Calculations on tetragonal Ta₂WMo (P4mm) with PET-MAD-S 1.6 (machine-learned potential) yield a shear modulus (VRH average) of 79.32 GPa, an E_VRH of 207.1 GPa, a C11 of 279.8 GPa, a C12 of 125.3 GPa, a C13 of 132.1 GPa and a C33 of 257.3 GPa. With PET-OMAD-S (machine-learned potential), we obtain for orthorhombic CaZnO₂ (Pnma) a shear modulus (VRH average) of 59.90 GPa, an E_VRH of 151.9 GPa, a maximum zone-centre phonon frequency ω_max of the modelled cell of 603.2 cm-1, a νH of 0.268, a polycrystalline longitudinal sound velocity of 6.235 km/s and a speed of sound (shear waves, polycrystal) of 3.510 km/s. Calculations on trigonal LaSc₂NO₂ (P-3m1) with MACE-MPA-0 (machine-learned potential) yield a shear modulus (VRH average) of 103.8 GPa, an E_VRH of 258.7 GPa, a C11 of 304.4 GPa, a C12 of 90.71 GPa, a C13 of 101.3 GPa and a C33 of 330.0 GPa. Calculations on trigonal SnVAsO₆ (P312) with DFT-HSE06 (remark: not the ground state) yield a shear modulus (VRH average) of 113.3 GPa, an E_VRH of 291.1 GPa, a C11 of 394.0 GPa, a C12 of 180.5 GPa, a C13 of 147.0 GPa and a C33 of 308.4 GPa. With PET-MAD-S 1.6 (machine-learned potential), we obtain for Nb4CN2 (I-4m2) a shear modulus (VRH average) of 99.38 GPa, an E_VRH of 261.7 GPa, a C11 of 480.7 GPa, a C12 of 118.5 GPa, a C13 of 135.9 GPa and a C33 of 403.5 GPa. Calculations on infinite-layer SrCuO₂ (P4/mmm) with PET-OMAD-S (machine-learned potential) yield a shear modulus (VRH average) of 65.63 GPa, an E_VRH of 166.4 GPa, a C11 of 258.6 GPa, a C12 of 125.8 GPa, a C13 of 47.67 GPa and a C33 of 168.9 GPa. Calculations on monoclinic Cs₃RbBr₈ (Cm) with PET-OMat-S+D3(BJ) (machine-learned potential) yield a shear modulus (VRH average) of 2.76 GPa, an E_VRH of 7.59 GPa, a maximum zone-centre phonon frequency ω_max of the modelled cell of 212.4 cm-1, a ΔE_mix vs. C2/m CsBr₂ and C2/m RbBr₂ of 2.153 meV/atom, a νH of 0.378 and a polycrystalline longitudinal sound velocity of 2.013 km/s. With PET-OMat-S (machine-learned potential), we obtain for Y6TeS12 (R-3) a shear modulus (VRH average) of 10.32 GPa, an E_VRH of 29.29 GPa, a C11 of 88.26 GPa, a C12 of 58.13 GPa, a C13 of 45.34 GPa and a C33 of 77.63 GPa. Calculations on Eu3Sn2Se2Te3 (R3m) with MACE-MPA-0 (machine-learned potential) yield a shear modulus (VRH average) of 21.69 GPa, an E_VRH of 54.84 GPa, a C11 of 65.13 GPa, a C12 of 21.63 GPa, a C13 of 29.13 GPa and a C33 of 58.61 GPa. With PET-OMAD-S (machine-learned potential), we obtain for K4Se3S (P3m1) a shear modulus (VRH average) of 9.15 GPa, an E_VRH of 23.00 GPa, a maximum zone-centre phonon frequency ω_max of the modelled cell of 346.6 cm-1, a ΔE_mix vs. P63/mmc KS and P63/mmc KSe of 5.757 meV/atom, a νH of 0.257 and a polycrystalline longitudinal sound velocity of 3.176 km/s. Calculations on monoclinic ScAlN₂ (P2/m) with PET-OMAD-S (machine-learned potential) yield a shear modulus (VRH average) of 155.4 GPa, an E_VRH of 377.4 GPa, a νH of 0.214, a polycrystalline longitudinal sound velocity of 10.04 km/s, a speed of sound (shear waves, polycrystal) of 6.055 km/s and a θD from elastic constants of 931.8 K. Calculations on SrZn2PtGe (I4mm) with PET-OMat-S (machine-learned potential) yield a shear modulus (VRH average) of 25.21 GPa, an E_VRH of 67.46 GPa, a C11 of 105.0 GPa, a C12 of 33.37 GPa, a C13 of 60.84 GPa and a C33 of 114.4 GPa.